Simulation summary

Within HSE06, a neutral La-on-Ag antisite in La2AgGa2 (space group C2/m) (30-atom cell) is found to have a DOS near EF (about ±0.4 eV) of 0.622 states/eV per atom.
An Ir-for-Pd substitution (Ir_Pd) in cesium palladium fluoride (CsPdF₆) (space group R-3m, rhombohedral) (1 of 8 replaced) was studied in PBEsol, where its DOS near EF (about ±0.4 eV) equals 0.757 states/eV per atom, its spin polarization ratio near the Fermi energy equals -16.88 %, its cell spin magnetic moment equals 3.331 Bohr magnetons and its highest spin magnetic moment among all atomic sites equals 1.256 Bohr magnetons.
Within HSE06, Mo₂Pt₂Ru₂TaW (space group Cmmm, orthorhombic) is found to have a DOS near EF (about ±0.4 eV) of 0.487 states/eV per atom and an energy relative to the composition-weighted average of WMoRuPt and TaMoRuPt in their Pmmm forms of -3.484 meV/atom.
The (11-20) surface plane of intermetallic Ag₂Cu₄Al (space group R3m, rhombohedral) (4.1 Å thick film) was studied in r2SCAN, where its specific surface energy equals 1.3 J m⁻².
Within HSE06, the (10-10) surface plane of intermetallic CoAl₅ (space group P-3m1, trigonal) (4.9 Å thick film) (remark: doubtful) is found to have a spin polarization ratio near the Fermi energy of -2.56 %.
The (11-20) surface plane of AsGaIn₄Sb₄ (space group R3m, rhombohedral) (4.5 Å thick film) was studied in HSE06 (remark: doubtful: it includes the strain energy of another functional's geometry), where its specific surface energy equals 0.3 J m⁻².
Within r2SCAN+D3(BJ), a Cu-for-Ni substitution (Cu_Ni) in CdI2-type nickel dioxide (1 of 9 replaced) is found to have a cell spin magnetic moment of 1 Bohr magnetons and a highest spin magnetic moment among all atomic sites of 0.540 Bohr magnetons.
A (100)-oriented film of vanadium rhodium arsenide (VRhAs) (ca. 12 Å thick, outermost arsenic exchanged for phosphorus) was studied in PBEsol, where its DOS near EF (about ±0.2 eV) equals 0.690 states/eV per atom, its spin polarization ratio near the Fermi energy equals 14.87 % and its highest spin magnetic moment among all atomic sites equals 0.899 Bohr magnetons.
Within PBEsol, a neutral vacancy on the Al sublattice (V_Al) (next to 8 Al, 1 Ca and 5 Ni) in intermetallic CaNi₅Al₇ (space group Imm2, orthorhombic) (26-atom supercell) is found to have a DOS near EF (about ±0.4 eV) of 0.508 states/eV per atom.
Within r2SCAN+rVV10, a two-dimensional crystal of Ga₂SSe (space group Pm, monoclinic) (2L) is found to have an electron affinity of 3.7 eV.
Mo₃S₄Se₄Ta (space group Pm, monoclinic) was studied in HSE06+D3(BJ), where its DOS near EF (about ±0.4 eV) equals 0.202 states/eV per atom.
A Pb-for-Al substitution (Pb_Al) (site 6 of 6) in Al₆Ga₂N₇P (space group P3m1, trigonal) (1 of 18 replaced) was studied in optPBE-vdW (remark: doubtful: it includes the strain energy of another functional's geometry), where its substitution energy equals 5.1 eV.
The (11-20) surface plane of intermetallic La₂Zr₃Zn₂ (space group R3m, rhombohedral) (5.1 Å thick film) was studied in PBEsol, where its specific surface energy equals 1.2 J m⁻².
intermetallic Ag₃GaAl₂ (space group Pmmn, orthorhombic) was studied in r2SCAN-L, where its DOS near EF (about ±0.4 eV) equals 0.248 states/eV per atom.
Within WC, intermetallic AuCu₂Zn (space group I-4m2, tetragonal) is found to have a DOS near EF (about ±0.2 eV) of 0.296 states/eV per atom and a mean magnitude of the group velocity on the Fermi surface of 11.05 10⁵ m/s.
intermetallic Mn₂CoAl (space group F-43m, cubic) was studied in optB88-vdW (remark: doubtful: the moment doesn't fit the electron count, so bands are partly filled on this k-mesh), where its highest spin magnetic moment among all atomic sites equals 3.099 Bohr magnetons.
Within MS0, AlZrTaO6 (space group P42nm) (remark: doubtful: it includes the strain energy of another functional's geometry) is found to have an E_form of -3.2 eV per atom.
Within HSE12, a neutral Zn-on-Ni antisite (site 2 of 2) in Ni4ZnO8 (space group R-3m) (26-atom cell) (remark: not the ground state) is found to have a cell spin magnetic moment of 3.987 Bohr magnetons and a highest spin magnetic moment among all atomic sites of 1.755 Bohr magnetons.
Within HSE06, a Co-for-Pt substitution (Co_Pt) (site 4 of 5) in intermetallic Pt₅Cu₃ (space group P1, triclinic) (1 of 15 replaced) (remark: doubtful: it includes the strain energy of another functional's geometry) is found to have a substitution energy of -0.7 eV.
The (100) surface plane of intermetallic Ta₅Mo (space group C2/m, monoclinic) (14.7 Å thick film) was studied in r2SCAN, where its work function Φ equals 3.8 eV.
Within SCAN, CdGeK₂S₂Se₂ (space group C2, monoclinic) is found to have an effective mass of electrons of 0.56 m_0.
The (110) surface plane of intermetallic ZrCuGa (space group F-43m, cubic) (12.5 Å thick film) was studied in r2SCAN, where its DOS near EF (about ±0.2 eV) equals 0.402 states/eV per atom.
Within HSE06, KB₃H₈ (potassium octahydrotriborate) (space group Cmcm, orthorhombic) is found to have a computed widest band gap in the vicinity of the Fermi level of 7.017 eV and a computed energy gap between occupied and unoccupied states of 7.017 eV.
The (001) surface plane of magnesium yttrium carbide (Mg₂Y₆C) (space group C2/m, monoclinic) (22.7 Å thick film) was studied in PBEsol, where its specific surface energy equals 1.0 J m⁻².